Simulation summary

At the PBEsol level, MgInAlSe4 (I-4) (+0.5% biaxial strain in the (110) plane) shows a static k value of 9.